Calculated properties

r²SCAN+rVV10 run on clean Ir(111) surface, band of the antisymmetric C-H stretch of CH3 bonded to N (the 3rd highest in wavenumber of 3 such; 2 modes per cell) at the reacting site after the step Ti(NMe2)4 → Ti(NMe2)3* + NMe2*, 1.0 nm² surface cell (remark: such values missed their lab check in r2SCAN+rVV10; the product may have lower forms) finished: harmonic vibrational frequency (intensity-weighted average) = 2957 cm-1, ν_anh (Morse estimate) = 2823 cm-1, harmonic vibrational frequency upon H-to-D isotopic substitution = 2190 cm-1
ωB97M-V/C-PCM//B3LYP-D4 run on the aqueous reaction H2O + Cd(OH)(SeH)(H2O)2 → Cd(OH)2(H2O)2 + SeH2, undissociated molecules at 1 mol/L in pure water, no explicit solvent (remark: checked against only a few measurements) finished: ΔG_rxn at 25 °C = 93.1 kJ mol⁻¹